DFT results

With DD-RSH-CAM, we obtain for orthorhombic ordered Sn0.75Ge0.25O2 (C222) a calculated energy band gap of 4.99 eV.

Calculations on orthorhombic carbon diselenide (CSe2) (Cmce) (external pressure of 3 GPa) with DFT-LDA yield a calculated energy band gap of 1.23 eV.